* Al1 F8 Li5 (#26): r2SCAN density 2.65 g/cm³, energy above competing phases 32 meV/atom, cohesive energy 4.68 eV/atom
* GaSb5 (R3m), no spin: r2SCAN+rVV10 density 6.13 g/cm³, cohesive energy 2.83 eV/atom, states at Fermi level 0.31 per eV per atom
* InS (Cm), no spin: r2SCAN+rVV10 density 4.53 g/cm³, cohesive energy 3.49 eV/atom; vs expt.: InS (Pnnm): density 5.18 g/cm³
* O6 Sb1 Sc1 Zn2 (#146): r2SCAN density 5.89 g/cm³, energy above competing phases 8 meV/atom, cohesive energy 4.84 eV/atom
* V36Ga11BC12 (Pmm2), no spin: r2SCAN density 6.46 g/cm³, cohesive energy 5.44 eV/atom, states at Fermi level 0.532 per eV per atom
* Sr7Bi2S10 (C2), no spin: r2SCAN+rVV10 density 4.23 g/cm³, cohesive energy 4.49 eV/atom
* lithium hafnium chloride (#148): r2SCAN+D4 density 3.29 g/cm³, energy above competing phases -31 meV/atom
* Ge4 K3 O24 Sr5 Ta4 (#123): r2SCAN density 6.73 g/cm³, energy above competing phases 62 meV/atom, cohesive energy 5.89 eV/atom, states at Fermi level 0.10 per eV per atom
* Ca2 Ge4 Ti3 (#14): r2SCAN density 4.96 g/cm³, cohesive energy 4.43 eV/atom, states at Fermi level 0.444 per eV per atom
* Cs1 Cu1 Nd2 Se4 (#12): HSE06 density 5.60 g/cm³, energy above competing phases 45 meV/atom
* As4 Ba1 Cs1 Ir2 Ru2 (#115): r2SCAN density 8.35 g/cm³, energy above competing phases -6 meV/atom, cohesive energy 4.81 eV/atom, states at Fermi level 0.19 per eV per atom
* Bi2MgS4 (Pnma): r2SCAN density 5.07 g/cm³, energy above competing phases 45 meV/atom, cohesive energy 3.33 eV/atom
* N1 Sc10 Sn6 (#162): r2SCAN density 5.29 g/cm³, cohesive energy 4.72 eV/atom, states at Fermi level 0.521 per eV per atom
* gamma′-Fe2Ni2N: r2SCAN density 7.68 g/cm³, energy above competing phases 75 meV/atom, cohesive energy 4.73 eV/atom, states at Fermi level 0.58 per eV per atom
* ordered CaSe0.75S0.25 (#221): r2SCAN+rVV10 density 3.56 g/cm³, energy above competing phases 12 meV/atom, cohesive energy 4.87 eV/atom
* Cd1 K1 Li1 Te2 (#36): r2SCAN+rVV10 density 4.49 g/cm³, energy above competing phases 30 meV/atom, cohesive energy 2.74 eV/atom